First-principles data

| Crystal | Space group | System | Theory | Remark | Quadrupole coupling constant eQV_zz/h for titanium-47 [MHz] |
|---|---|---|---|---|---|
| rutile TiO2 | P42/mnm | Ru on Ti's site, charge -1, spin 1/2, about D2h symmetry, nucleus: Ti with 6 O at 1.94 to 2.01 Å, 3.57 Å from the atom with the most spin, mean of 4 alike | r²SCAN on HSE06 geometries | not checked against measurements | -18.8 |
| 4H-SiC | - | Cl_{C}–Ti_{Si} complex, 4H polytype, charge +1, spin 1, on the quasi-cubic site of C and the quasi-cubic site of Si, about Cs symmetry, nucleus: Ti with 4 C at 1.96 to 2.38 Å, 1 Cl at 2.41 Å and 1 Si at 2.63 Å, part of the defect and with the most spin | DD-PBE0 on HSE06 geometries | not checked against measurements; the ground state is unsure | 52.3 |
| zinc-blende GaAs | F-43m | interstitial Ti, charge +2, spin 1, about C3v symmetry, nucleus: Ti with 4 Ga at 2.66 to 2.71 Å and 6 As at 2.79 to 2.87 Å, part of the defect and with the most spin | DD-PBE0 on HSE06 geometries | not checked against measurements | 24.2 |
| Hf1 O2 | Pca21, #29 | Ti_{Hf}–Zr_{Hf} complex, charge -2, spin 1, about C1 symmetry, nucleus: Ti with 7 O at 2.15 to 2.40 Å, part of the defect and with the most spin | DD-PBE0 on HSE06 geometries | not checked against measurements; the electron may be partly the host's own | -25.6 |